| Compound | Space group | System | Functional | Remark | Result |
|---|---|---|---|---|---|
| amorphous In-Ga-Zn oxide (In:Ga:Zn = 4:1:1) | - | O atom (neighbours Ga at 1.88 Å (which has 4 O), Zn at 1.93 Å (4 O), Zn at 2.00 Å (4 O), In at 2.39 Å (6 O)), defect-free, quenched sample 7 | DFT (r2SCAN) | not checked against measurements; a learned potential made the glass | O 1s binding energy shift in the initial-state approximation, relative to the O mean in the pristine film -0.07 eV |
| oxygen-doped AlAs (F-43m) with a dopant concentration of 3.4×10²⁰ atoms/cm³ (1.56% of the arsenic replaced) | - | periodically repeated neutral impurity with 3m point symmetry, at the pure host's r2SCAN lattice constants, SOC not included | DFT (r2SCAN) | not checked against measurements | calculated average energy above E$_{v}$ of the dopant-induced gap band in the majority-spin channel 0.91 eV; calculated low-energy edge of the spin-majority impurity band (IB) in the forbidden gap, measured from the VB top 0.70 eV; calculated energy above E$_{v}$ of the top of the majority-spin impurity band in the band gap 0.96 eV; fractional occupation of the majority-spin impurity band in the band gap 100 %; projection of the spin-up (majority) in-gap impurity band onto the O atom 12 %; contribution of the atoms neighboring O to the majority-spin in-gap impurity band 35 % |
| ZrSiO4 | I41/amd | Nb on Zr's site | DD-RSH-CAM | this method missed its lab check on levels | emission FWHM at 300 K for hole capture in charge state 0 0.76 eV |
| RhCl(CO)$_{2}$ adsorbed on Rh(211) with a precoverage of 7.5 CH$_{3}$ nm⁻² | - | slab area 1.07 × 10⁻¹⁴ cm² per cell | optB88-vdW//rev-vdW-DF2 | the same calculation in rev-vdW-DF2 missed its lab check on clean surfaces; the layer rearranges into a higher form than its reference, and a lower one may exist; an adsorbed state may be short-lived; it may split as it lands | change in adsorbate binding energy from the clean surface (positive = weakened, negative = strengthened) 2.59 eV |
| the reaction Ti(CH3CH(CH3)O)4* → Ti(CH3CH(CH3)O)3* + CH3CH(CH3)O* on Si-terminated C54-TiSi2(111) precovered with 13.2 H per nm² | - | 1.82 nm² cell | harmonic transition-state theory on rev-vdW-DF2 | this method missed its lab check on clean surfaces' barriers; the layer has a lower arrangement that the search missed; the saddle has no imaginary mode on a rigid slab; the surface itself rearranges; the search may have missed a lower arrangement of the layer; may include a further rebuilding of the surface; any barrier to entering the layer is left out; may be too fast, as any rise to the separated fragments isn't counted | log10 of the reactive sticking probability at 300 °C, assuming no blocking by the layer -4.7 |
| AlI$_{3}$_ads + CuCl_ads → AlClI$_{3}$_ads + Cu_ads on mixed Al/Cu-terminated θ-CuAl$_{2}$(101) | - | - | optB88-vdW//rev-vdW-DF2 | this method puts whole depositions too far uphill | ΔE$_{r}$ (each adsorbed species calculated separately) 0.42 eV |
| addition reaction MoO$_{2}$Cl$_{2}$ + HBr → MoO(OH)BrCl$_{2}$ in the gas phase | - | - | ωB97X-D3(BJ) | - | Hirshfeld partial charge on Mo in the reaction product 0.85 e |
| Ge(111), with one H on each top Ge atom | - | etch step (*Ge)GeF3 + HF(g) + NH3(g) → *GeH + GeF4(g) + NH3(g) (HF breaking the last Ge-Ge back bond, with NH3 as the proton's relay; once the site has reacted with 2 HF), 1.25 nm² cell | r2SCAN+rVV10 | the saddle covers only a later part of the step | TS imaginary frequency (lower bound) 810 cm^-1 |
| SiO2 on Si3N4 | - | Si atom (bonded to 3 O at 1.60 to 1.62 Å and 1 N at 1.69 Å; 4.2 Å from the defect's centre; 0.4 Å into the amorphous SiO2 from the interface) at interstitial O (charge 0; 0.5 Å into the amorphous Si3N4 from the interface) in a stack | PBEsol ΔSCF on HSE06 geometries | atoms' shifts narrowly missed their lab check; one small model of the interface; the frozen core made Si's shifts 12% too large in test molecules | Si 2p chemical shift relative to the same atom in the absence of the defect -0.02 eV; initial-state component of the Si 2p CLS vs. the same atom in the defect-free cell -0.02 eV; final-state (screening) contribution to the Si 2p binding energy shift relative to the same atom in the defect-free structure 0.00 eV |
| one HF molecule on free-standing monolayer h-BN with a triangular 16-atom hole (ten B and six N) whose 12 rim atoms are replaced by O | - | the relaxed defect's two sides differ, and one is called the upper | RPBE-D3(0) on r2SCAN+rVV10 geometries | r2SCAN+rVV10 missed its lab check on the few such cases measured; partly strain, at r2SCAN+rVV10's lattice constant | diffusion barrier through the layer from the upper-side physisorption well 0.118 eV |
| gas-phase formation of HfHI$_{3}$ and SiHCl$_{2}$I from HfI$_{4}$ and SiH$_{2}$Cl$_{2}$ via ligand exchange | - | - | transition-state theory with Eckart tunneling on PW6B95-D3(BJ)//ωB97X-D3(BJ) | not checked against measurements | log10 of the high-pressure-limit rate constant (cm³ molecule⁻¹ s⁻¹) at 100 °C -26.9; log10 of the high-pressure-limit rate constant (cm³ molecule⁻¹ s⁻¹) at 200 °C -24.4; log10 of the high-pressure-limit rate constant (cm³ molecule⁻¹ s⁻¹) at 300 °C -22.7; log10 of the high-pressure-limit rate constant (cm³ molecule⁻¹ s⁻¹) at 400 °C -21.5 |
| 8-formula-unit CaTiO$_{3}$ perovskite supercell with 1 Bi substituted for Ca and 1 Sc for Ti | - | single quasirandom supercell with P1 symmetry at zero stress, pseudocubic axes a, b, c from shortest to longest | PBEsol on r2SCAN+rVV10 geometries | not checked against measurements | average BEC of Ca along a 2.47 e; average Born effective charge of Ca along the b axis 2.52 e; average c-axis Born charge of calcium 2.48 e; average BEC of Bi along a 4.62 e; average Born effective charge of Bi along the b axis 4.35 e; average c-axis Born charge of bismuth 5.02 e |